HSE06+D3 predicts that a freestanding sheet of ordered Zr₀.₅Ti₀.₅S₂ in P2/m (thickness 1 layer) has an ionization energy of 6.68 eV.

vdW-DF-C09 predicts that the (110) surface of BaAgInP₂ in C2/m (t_film = 8.1 Å) has an ionization energy of 3.25 eV.

DFT-r2SCAN predicts that the (010) surface of AgIn₂Te₃I in Cm (t_film = 11.1 Å) has an ionization energy of 5.18 eV.

DFT-HSE06 gives the (010) surface of ordered Cd₀.₄Zn₀.₆S in Cm (t_film = 3.9 Å) an ionization energy of 6.73 eV.

DFT-PBEsol predicts that the (010) surface of FrPbBi in Imm2 (t_film = 10.8 Å) has an ionization energy of 3.37 eV.

SG4 predicts that the (11-20) surface of Ba2AuCuAs2 in P-6m2 (8.8 Å film) has an ionization energy of 3.17 eV.

TASK gives the (010) surface of LuO2 in C2/m (7.1 Å film) an ionization energy of 4.01 eV.

DFT-PBEsol predicts that the (11-20) surface of NaPrS₂ in R-3m (t_film = 6.1 Å) has an ionization energy of 3.20 eV.

TPSS gives the (010) surface of SrN₆ in Fddd (t_film = 14.4 Å) an ionization energy of 5.62 eV.

DFT-PBEsol predicts that the (010) surface of BeZnTe₂ in Pmc2₁ (t_film = 14.3 Å) has an ionization energy of 5.08 eV.

OFR2 predicts that the (010) surface of PbGe2F6 in C2/m (10.4 Å film) has an ionization energy of 5.93 eV.

HISS predicts that a freestanding sheet of CaSn₂O₃ in Pnma (layer count 2) has an ionization energy of 5.55 eV.